tetragonal La1 O8 Si2 Ta1 (I-4m2, No. 119), (100)-oriented surface, slab thickness = 6.9 Å | PBE | electron affinity: 4.13 eV